Calculations on an In atom (bonded to 6 O; 2.52 Å from the defect) at an O vacancy holding two H (charge +2; as one H on metal and a hydroxyl; the missing O was bonded to 3 In and 1 Zn; nearest metals Zn at 1.7 Å, In at 2.2 Å, In at 2.3 Å, In at 2.5 Å and Zn at 3.0 Å) in InGaZnO₄ (amorphous) with r²SCAN (remark: not checked against measurements; a learned potential made the glass; without the cell's charged background, about 0.2 eV higher per unit of positive charge; with the core hole its sign may differ) yield an initial-state indium 1s core-electron binding energy minus its mean value in the film without defects of -0.23 eV and an In 1s binding energy shift in the initial-state approximation, relative to the same atom without the defect of -0.20 eV.